Calculated properties

r2SCAN+rVV10 predicts that a gain peak (mostly the symmetric C-H stretch of CH2 bonded to two C) in the infrared difference spectrum (after less before, reacting groups only, field normal to the surface, 20 cm-1 line width) of the step O-H* + Si(nPr)Cl3 → O-Si(nPr)Cl2* + HCl on hydroxylated monoclinic HfO2(-111), with 2.3 terminal OH and 2.3 bridging OH per nm² (1.3 nm² cell) (remark: such values missed their lab check in r2SCAN+rVV10; the product may have lower forms) has a harmonic wavenumber of 3011 cm-1.
DFT (r2SCAN) predicts that Be-Ge co-doped wurtzite AlN with 8.33% Be and 8.33% Ge on the cation sites (unstressed, one Al40Be4Ge4N48 SQS, uniform polarity inversion across the flat-layer hexagonal state) (remark: not checked against measurements) has a switching barrier of 266.2 meV per formula unit, an energy of the reversed state relative to the start, with the dopants left in place of 0.0 meV per formula unit and a spontaneous polarization (half the charge switched along c) of 136.8 μC/cm².
r2SCAN+rVV10 predicts that the reaction PH2C(CH3)3(g) → PHC(CH3)3* + H* (dissociative adsorption; PHC(CH3)3 goes to the Ga atom and H to the P atom) at the two atoms of one dimer (bare Ga and bare P) on clean GaP(001)-(2×4), heterodimer-terminated (2.36 nm² supercell) (remark: charges from the smooth valence density) has a Bader charge of the reacting Ga atom at the transition state of 0.43 e and a Bader charge of the reacting H atom at the transition state of 0.04 e.
HSE06 on r2SCAN+rVV10 geometries predicts that zinc blende AlN with As on 8.33% of the anion sites (stress-free, Al48N44As4 cell) (remark: this method missed its lab check) has a theoretical band gap (counting any defect levels) of 1.96 eV.
G0W0@ωB97X-D3(BJ)//ωB97X-D3(BJ) predicts that gaseous InHEt (name: ethylhydridoindium) (remark: not checked against measurements) has a binding energy of occupied level 13 (counted from the highest, with levels of like energy grouped) of 24.3 eV.
r2SCAN ΔSCF on r2SCAN+rVV10 geometries gives an N atom (bonded to 2 C and Si) of intact adsorbed SiH3(NiPr2) on hydroxylated (-111) surface of monoclinic ZrO2 with 4.5 bridging OH groups per nm² (θ = 0.75 nm⁻²) (remark: its lab check passed, but had no case like this; a bond of the surface opens) a core-level N 1s binding energy (from the vacuum level of the adsorbate-free surface, calibrated to one measured line) of 401.94 eV.
one-shot HSE06 on r2SCAN+rVV10 orbitals and geometries gives the 6-cation-layer unsupported (101) slab of anatase TiO2 (space group I41/amd) (2×1 cell, bare, 2 Gd on Ti sites and 1 O vacancy per 39 Å² cell, dopants in the outermost cation layer) (remark: not checked against measurements) a solution energy (taking up bixbyite Gd2O3 and giving off rutile TiO2) of 0.691 eV per Gd.
hybrid DFT (HSE06) gives As on Si's site next to Pt on Si's site in diamond cubic Si [Fd-3m] (in its lowest form at each charge) a relaxation volume (charge 0) of 0.4 Å³, a slope of the formation energy with tensile biaxial strain in the (001) plane (charge 0, minimum over orientations) of -59 meV/%, a slope of the formation energy with tensile biaxial strain in the (001) plane (charge 0, maximum over orientations) of 25 meV/%, a slope of the formation energy with tensile strain under uniaxial stress along [110] (charge 0, minimum over orientations) of -53 meV/% and a slope of the formation energy with tensile strain under uniaxial stress along [110] (charge 0, maximum over orientations) of 71 meV/%.
RPBE predicts that an O vacancy near the SiO2 interface on the polar faces of 4H-SiC (model 3) (0.6 Å into the amorphous SiO2 from interface 1, the Si face, (0001), of 4H-SiC against SiO2, total charge 0, reaction: Si-Si + H2 → Si-H + H-Si) (remark: one path at one site in one model; not checked against measurements) has an energy of the initial state relative to the neutral site alone and H2 in the gas of 0.12 eV, an energy of the transition state relative to the neutral site alone and H2 in the gas of 2.89 eV and an energy of the final state relative to the neutral site alone and H2 in the gas of 1.71 eV.
rev-vdW-DF2 predicts that the elementary step MoO2I2* + Si* ⟶ MoO2I* + SiI* on Si-precovered Mo(110) at 10.7 Si per nm² (surface cell area 1.12 nm²) (remark: this method missed its lab check on clean surfaces' barriers; a lower path, on which other bonds change too, may exist; only an estimate, as no saddle converged; a reactant or product has no intact minimum; further bonds break past the saddle) has an energy of the transition state less that on the clean surface, both relative to the gas of 2.60 eV.
r2SCAN on r2SCAN+rVV10 geometries gives the adsorbed product of the step AlCl3 → AlCl2* + Cl* on Al(111) (clean surface) (θ = 0.91 nm⁻²) (remark: the product may have lower forms) a work function with the adsorbate of 5.02 eV.
DFT (PBEsol) predicts that a 6-atom Al cluster on bare C54-TiSi2(001) (lowest form found, unreacted with the surface) (remark: the same calculation in r2SCAN+rVV10 missed its lab check; a larger cell may hold a lower, longer shape; the thin slab distorts; the surface is metastable, as it has a lower form) has an energy per atom relative to the bulk metal of -0.05 eV, a binding energy per atom against free atoms (positive if bound) of 3.86 eV, an energy to split into adsorbed clusters of 4 and 2 atoms of 0.38 eV and an energy to split into adsorbed clusters of 3 and 3 atoms of 0.31 eV.